Crystal & Space group & Case & Theory & Calculated bandgap [eV] & observed \\
\hline
Li2IrAl & I4/mmm & in the MgIrLi2 lattice & LDA & 0.0 & - \\
dicalcium ruthenate & I4/mmm & - & WC & 0.0 & - \\
SnGe4Se5 & C2/m & uniaxial [100] strain of -1% & HSE06 & 0.0 & - \\
Ga2FeHf & Cmcm & - & HSE06 & 0.0 & - \\
LaAu2Hg2 & I4/mmm & - & r2SCAN & 0.0 & - \\
Ta2HfTe6 & C2/m & 2 GPa & LDA & 0.0 & - \\
AgScSe2 & C2/m & - & sX-LDA & 1.9 & - \\
Mg3TiRh4 & P4/mmm & - & r²SCAN-L & 0.0 & - \\
simple cubic elemental silicon & - & biaxial ε∥ = +0.75%, (001) plane & GFN1-xTB (tight binding) & 0.0 & unstrained Si (Fd-3m): band gap 1.11 eV (298 K) \\
GaZnCo4N2 & P-6m2 & - & HSE06 & 0.0 & - \\
GeSc2Te4 & R-3m & - & r2SCAN & 0.0 & - \\
Mo4Ti5 & P-3m1 & biaxial ε∥ = +2.4%, (10-10) plane & LDA & 0.0 & - \\